Simulation summary

Au3SnSb2(100) slab (space group I4/mmm, tetragonal), slab thickness = 6.0 Å / HISS (remark: doubtful: it includes the strain energy of another functional's geometry) / surface energy per unit area 0.59 J m⁻²
MnFe2CoNi2(110) slab (space group P4/mmm, tetragonal), slab thickness = 6.9 Å / SOGGA (remark: doubtful: it includes the strain energy of another functional's geometry) / surface energy per unit area 2.82 J m⁻²
MoPt3(110) slab (space group Pmmm, orthorhombic), slab thickness = 4.5 Å / MS-B86bl (remark: doubtful: it includes the strain energy of another functional's geometry) / surface energy per unit area 1.88 J m⁻²
half-Heusler GdPdBi(110) slab, slab thickness = 11.8 Å / PBEsol+U (remark: doubtful: it includes the strain energy of another functional's geometry) / surface energy per unit area 1.16 J m⁻²
ZrRuSb (space group F-43m), (110) surface, 6.6 Å film / TM (remark: doubtful: it includes the strain energy of another functional's geometry) / surface energy per unit area 1.72 J m⁻²
CeCoGeH(100) slab (space group P4/nmm, tetragonal), slab thickness = 9.9 Å / PET-OMat-S (machine-learned potential) / surface energy per unit area 1.21 J m⁻²
Rb2ZnGe(010) slab (space group Cmcm, orthorhombic), slab thickness = 19.6 Å / vdW-DF2 (remark: doubtful: it includes the strain energy of another functional's geometry) / surface energy per unit area 0.55 J m⁻²
CsCuF3 (space group I4/mcm), (100) surface, 6.5 Å film / r²SCAN+SOC (remark: doubtful: it includes the strain energy of another functional's geometry) / surface energy per unit area 0.29 J m⁻²